{"formula": "unsupported 3-cation-layer Hf₀.₅Zr₀.₅O₂ (1̄11) slab cleaved from the monoclinic P21/c phase", "case": "Hf and Zr in alternate planes, with 4 × (O replaced by 2 F) on each face per 44 Å² cell", "xc": "r2SCAN+rVV10", "remark": "not checked against measurements", "mean bond length of F bound to 1 cation (at the face with the higher vacuum level) [Å]": 1.89, "mean Bader charge of F bound to 1 cation (at the face with the higher vacuum level) [e]": -0.65, "average bond length of 2-fold coordinated F at the surface with the higher vacuum level [Å]": 2.14, "mean Bader charge qB of fluorine with 2 cation neighbours at the face where the vacuum level is higher [e]": -0.74, "average bond length of 3-fold coordinated F at the surface with the higher vacuum level [Å]": 2.27, "mean Bader charge qB of fluorine with 3 cation neighbours at the face where the vacuum level is higher [e]": -0.77}